Computed values

When Cs₂MoCl₅ (space group #123) is calculated with HSE06 (remark: not the ground state; doubtful: two programs disagree under PBEsol), the maximum local spin moment is 2.283 Bohr magnetons.
When MoP (space group #194) is calculated with PET-OMAD-S (machine-learned potential), the Voigt–Reuss–Hill shear modulus is 125.4 GPa, the Young's modulus (Voigt–Reuss–Hill average) is 314.8 GPa, the total energy with respect to the WC structure type is 88.41 meV atom⁻¹, the Poisson's ratio (Voigt–Reuss–Hill average) is 0.255, the polycrystalline longitudinal elastic wave velocity vl is 7.138 km/s and the aggregate shear-wave velocity VS is 4.093 km/s.
When TaNbSi₂C₄ (space group #156) is calculated with HSE06, the computed energy band gap is 0.00 eV.
When Sc6NiRu2Ir3 (space group C2/m) is calculated with CHGNet 0.3.0 (machine-learned potential), the V/N is 16.6 Å3/atom.
We ran r²SCAN on Lu2Pd2PBiO2 (space group P4mm) (on the lattice of La2Pd2PBiO2) and found that its density of states N(E) averaged over approximately EF ± 0.2 eV is 0.587 states/eV per atom.
When HfS (space group #194) is calculated with HSE06, the V/N is 16.8 Å3/atom.
We ran r²SCAN on Fe₄Zn₃GaAl₄ (space group #44) and found that its E_form is 0.03 eV per atom.
When Na₂InGaTe₄ (space group #121) is calculated with HSE06, the V/N is 36.3 Å3/atom.